First-principles data

We ran ωB97M-V/SMD//B3LYP-D4 on the second transition state in the aqueous cleavage of the Sn-O bond of Sn(OH)3-OIn(OH)2(H2O) (a cluster model of an oxide of In, Ga, Zn or Sn, such as IGZO or ITO) by HCl (3 further explicit waters, etchant at 1 mol/L, its parts already together, a path on which the metal first binds the new group; at this point: Sn-O breaks) and found that its IAO charge on the central Sn atom is 1.82 e and its intrinsic atomic orbital (IAO) charge of the departing oxygen is -0.93 e.